First-principles data

WZrSi2 in P21/m, monoclinic; optPBE-vdW; N(E) within ~0.2 eV of EF: 0.417 states/eV per atom
CdAlPSe in R3m; WC (remark: doubtful: it includes the strain energy of another functional's geometry); E_f: -0.54 eV/atom
zinc(II) sulfide in P3m1, trigonal, -1% (10-10) biaxial strain; PET-OMAD-S+D3(BJ) (machine-learned potential); total energy per atom referenced to zero strain: 1.629 meV atom⁻¹; half-trace of the in-plane stress tensor (compression negative): -1.407 GPa
FeZn5 in R32, rhombohedral; PBEsol (remark: not the ground state); bulk modulus K: 104 GPa
CsCl-type rhodium aluminide; PET-OMAD-S (machine-learned potential) (remark: without LO-TO splitting); highest phonon wavenumber at q = 0 (without LO–TO splitting): 281 cm-1
EuY2O4I in P4/mmm, tetragonal; HSE06; E_f: -3.11 eV/atom
Co2NiGe2 in R3m, rhombohedral; PBEsol+DMFT; largest lasting magnetic moment of any d shell in the paramagnetic regime: 0.171 μ_B; largest instantaneous d-electron local moment: 1.391 μ_B; quasi-particle mass in units of the bare band mass: 1.428
YZr4O9 in P1, at 7.5 GPa; vdW-DF-C09; N(E) within ~0.4 eV of EF: 0.286 states/eV per atom
SnSi3Ge4 in P3m1; PET-OMat-S (machine-learned potential) (remark: metallic, and in good metals electrons carry most of the heat; the lattice part leaves out scattering by electrons, so may be too high); isotropic average of the lattice thermal conductivity tensor at 300 K: 21.07 W m-1 K-1; lattice thermal conductivity perpendicular to the c axis at 300 K: 25.81 W m-1 K-1; κph ∥ c at 300 K: 11.59 W m-1 K-1; orientation-averaged phonon thermal conductivity at 300 K for isotopically pure material: 23.48 W m-1 K-1
Zr2P in P4/nmm; r2SCAN+SOC; atomic volume: 18.6 Å³ per atom
Mn2CoAl in F-43m, cubic, -0.5% uniaxial deformation along [001]; HLE17; calculated E_gap: 0.00 eV
Y3CuZn2 in P-3m1, trigonal; LDA; E_f: -0.31 eV/atom